Simulation summary

crystal & system & theory & remark & result \\
\hline
SiO2 layer on Si0.5Ge0.5(001) strained to match silicon in-plane & Si dangling bond (backed by two Si and one Ge, a centre of the Pb family) near the interface, 0.9 Å into the Si0.5Ge0.5 from interface 1, total charge 0, reaction: Si• + HF → Si-F + H & HSE06 & one path at one site in one model; the released atom ends up bonded, not free; an end point may not be fully relaxed; not checked against measurements & energy of the initial state with respect to the neutral dangling bond plus free HF -0.12 eV \\
threefold-coordinated Ge atom with one dangling bond and three O neighbours, near the interface between GeO2 and Ge(001) & 3.7 Å into the amorphous GeO2 from interface 2, total charge 0, reaction: Ge• + HF → Ge-F + H & HISS & one path at one site in one model; not checked against measurements & energy of the initial state with respect to the neutral dangling bond plus free HF -0.41 eV; formation energy of the final state from the neutral dangling bond and gas-phase HF 0.67 eV; reaction energy at infinite separation of reactants and products 0.60 eV \\